DFT results

With PBE, we obtain for HgZn3S4 (space group P-43m, cubic) a formation energy referenced to the F-43m phases of ZnS and HgS of 18.93 meV/atom. Calculations on Mg3PbS4 (space group Pm-3m) with MACE-MPA-0 (machine-learned potential) yield a heat of formation of -1.0 eV per atom.